In experiments on Li2Te (Fm-3m), the cohesive energy is 2.97 eV per atom (heats of formation). In experiments on Li2Te (fluorite, Fm-3m), the density is 3.39 g/cm³ (X-ray). At the r²SCAN level, Li2Te (P-43m, no. 215) shows a density ρ of 3.56 g/cm3, a formation energy with respect to competing phases of 82 meV atom⁻¹ and a cohesive energy (E_coh) of 2.92 eV per atom.